Formula & Symmetry & System & Functional & Remark & Result \\
\hline
Mg$_2$TlSn$_2$As$_5$ & P-4 & - & r2SCAN+rVV10 & - & G 23 GPa; elastic modulus 61 GPa \\
Ca$_2$Y$_2$Mn$_2$O$_9$ & P321 & - & HSE06 hybrid DFT & - & heat of formation -2.72 eV atom⁻¹ \\
Mg2Ag7Ga3 & P-3m1 & (11-20) surface & RPBE & on (11−20), nearest to Ag and Ga & DFT-RPBE CO$_2$ dissociation barrier starting from the gas-phase molecule 1.27 eV; E$_{TS}$ for CO$_2$ dissociation in RPBE 1.27 eV; DFT-RPBE energy of side-by-side CO$_2$ dissociation products 0.90 eV \\
ZrPt$_5$Al & P4/mmm & - & DFT (PBEsol) & - & net magnetic moment μ 0.00 μ_B/atom \\